{"compound": "rhombohedral La₃Ir₂", "space_group": "R3̄, #148", "system": "neutral iridium vacancy (V_Ir), Ir-rich limit", "method": "r2SCAN", "E_f [eV]": 1.47}
{"compound": "ZrSe3", "space_group": "P21/m", "system": "O on Se's site, site 2e at 0.74 0.25 0.45, in the growth that favours it most", "method": "r2SCAN+rVV10 with HSE06 band edges", "midgap formation energy [eV]": 1.70}
{"compound": "cubic PaPt₅ (100)", "space_group": "F4̄3m, #216", "system": "terminated by a half layer of Pt over 2 Pt", "method": "r2SCAN", "Pt surface-atom displacement along the outward normal, referenced to the slab center [Å]": -0.40}
{"compound": "orthorhombic Bi₂O₂(SeO₄)", "space_group": "Ccce, #68", "system": "(110) face, terminated by O over Bi, from the bulk band edges", "method": "HSE06", "electron affinity (EA) [eV]": 3.83}
{"compound": "tetragonal La₂IrGa₁₀ (001)", "space_group": "I4/mmm, #139", "system": "terminated by Ga over 2 Ga", "method": "r2SCAN", "vacuum work function [eV]": 4.23}
{"compound": "AlN", "system": "magnesium–vacancy complex (Mg_Al–V_N)", "method": "HSE06", "association energy (Mg_Al′ + V_N••• ⇌ (Mg_Al-V_N)••, positive means attraction) [eV]": 2.12, "association energy (Mg_Al′ + V_N•• ⇌ (Mg_Al-V_N)•, positive means attraction) [eV]": 1.74, "association energy (Mg_Al′ + V_N• ⇌ (Mg_Al-V_N)×, positive means attraction) [eV]": 1.20, "association energy (Mg_Al′ + V_N× ⇌ (Mg_Al-V_N)′, positive means attraction) [eV]": 0.59, "association energy (Mg_Al′ + V_N′ ⇌ (Mg_Al-V_N)′′, positive means attraction) [eV]": -0.04}
{"compound": "rhombohedral Ca₄C₃S", "space_group": "R3m, #160", "method": "r2SCAN+rVV10", "out-of-plane distance between a layer's outermost nuclei [Å]": 8.73, "layer strain upon isolation from the bulk [%]": -0.2, "layer-to-layer distance in the crystal [Å]": 12.21, "shortest interlayer contact [Å]": 4.10}
{"compound": "zinc-blende InP", "space_group": "F-43m", "system": "Mg on In's site next to a vacancy of In", "method": "r2SCAN", "remark": "Mg_In–v_In(0) can rearrange into a lower defect; the host may rearrange around Mg_In–v_In(0); Mg_In–v_In can rearrange into a lower defect", "trap level Et − Ev (0/-3) [eV]": 0.88}
{"compound": "Cr0.25Ta0.75B2", "space_group": "P6/mmm", "system": "random alloy", "method": "r2SCAN", "mean abs. μ_spin in Cr spheres [μB]": 2.54}
{"compound": "hexagonal Pr₅Sn₃ (101̄0)", "space_group": "P6₃/mcm, #193", "system": "terminated by Sn over Pr", "method": "r2SCAN", "surface formation energy [J m⁻²]": 1.01}
{"compound": "trigonal Ra₂SrSe₃", "space_group": "P3̄m1, #164", "system": "hydrogen interstitial (Hᵢ)", "method": "HSE06", "trap level Et − Ev (+1/-1) [eV]": 1.70, "trap depth Ec − Et (+1/-1) [eV]": 1.26}
{"compound": "Ta2CN", "space_group": "P4/mmm", "system": "(100) surface, ending in half a plane of TaC over TaN", "method": "r2SCAN", "Ta surface-atom displacement along the outward normal, referenced to the slab center [Å]": -0.32, "C surface-atom displacement along the outward normal, referenced to the slab center [Å]": -0.01}
{"compound": "monoclinic ZrO2", "space_group": "P21/c", "system": "interstitial F next to interstitial H", "method": "PBE0", "remark": "F_i–H_i can rearrange into a lower defect", "trap level Et − Ev (+1/0) [eV]": 1.32, "trap level Et − Ev (0/-2) [eV]": 4.75}
{"compound": "orthorhombic SrCo(AsO₄)(OH)", "space_group": "P2₁2₁2₁, #19", "system": "(110) face, terminated by O over O, Sr and AsO₂", "method": "r2SCAN+U", "m_loc of the uppermost Co sites [μB]": 2.49}
{"compound": "Y4Ni3Pt", "space_group": "Pm", "system": "(001) surface, ending in Y over Pt", "method": "r2SCAN", "vacuum work function [eV]": 2.54}
{"compound": "Pr3InO", "space_group": "Pm-3m", "system": "(111) surface, ending in half a plane of O over Pr3In", "method": "r2SCAN", "surface formation energy [J m⁻²]": 1.11}